Simulation summary

Q: What does r2SCAN meta-GGA give for Zn4Cd4Te3S5 (space group Cm) (remark: doubtful: it includes the strain energy of another functional's geometry)?
A: The mixing energy relative to CdZnTe2 and CdZnS2 in the P3m1 structure is 33.25 meV/atom.